Simulation summary

Q: What does DFT-r2SCAN give for TbAl3 (space group R-3m)?
A: The resistivity–mean free path product along the worst axis is 19.4 ×10⁻¹⁶ Ω m².

Task: estimate the r2SCAN+rVV10 result for Ba4PdPt (space group C2/c).
Answer: resistivity–mean free path product along the worst axis 59.3 ×10⁻¹⁶ Ω m² and charge-current spin polarization P_j -4 %

Q: What does DFT-r2SCAN give for AcPt2Si2 (space group P4/nmm)?
A: The resistivity–mean free path product along the worst axis is 57.3 ×10⁻¹⁶ Ω m².

Q: What does r2SCAN+rVV10 give for Rb3Sb2OCl10 (space group I4/mmm)?
A: The resistivity–mean free path product along the worst axis is 86.6 ×10⁻¹⁶ Ω m².

Task: estimate the DFT-r2SCAN result for Zr2FeGe2 (space group C2/m).
Answer: resistivity–mean free path product along the worst axis 40.1 ×10⁻¹⁶ Ω m²

Q: What does DFT-r2SCAN give for Zr2CoAs (space group P2_1/m)?
A: The resistivity–mean free path product along the worst axis is 29.6 ×10⁻¹⁶ Ω m².

Task: estimate the DFT-r2SCAN result for CoPd (space group Pmma).
Answer: resistivity–mean free path product along the worst axis 10.1 ×10⁻¹⁶ Ω m² and charge-current spin polarization P_j 52 %

Task: estimate the DFT-r2SCAN result for YSc5Zn4 (space group P4/mmm).
Answer: resistivity–mean free path product along the worst axis 24.9 ×10⁻¹⁶ Ω m²